cubic LaAlO₃ [Pm3̄m] by AM05 -> effective mass of electrons 0.53 mₑ
Rb₆Te₅Se [P31m] by DFT-r2SCAN -> effective mass of electrons 0.27 mₑ
Ba₆Au₃AsP₂ [Immm] by DFT-r2SCAN (remark: doubtful) -> effective mass of electrons 0.17 mₑ
Sn₄Hg₂Se₂STe₃ [Pm] by DFT-PBEsol -> effective mass of electrons 0.16 mₑ
Ga₂SeS [P2/m] by r²SCAN+D3(BJ) -> effective mass of electrons 0.23 mₑ
Ag₃LaGa₂O₆ [C2/m] by DFT-PBEsol -> effective mass of electrons 0.40 mₑ
TiSnPtS6 [Cm] by OFR2 (remark: doubtful) -> effective mass of electrons 1.53 mₑ
Cd₂Zn₂TeS₃ [Cm] by PBEsol+D3(BJ) -> effective mass of electrons 0.12 mₑ